Simulation summary

## wurtzite GaN, complex of substitutional indium on the gallium site and substitutional lithium on the gallium site, charge -2, Cs symmetry
RPBE at r2SCAN's lattice results
mean Li–N distance (defect Li to 4 N neighbours): 1.989 Å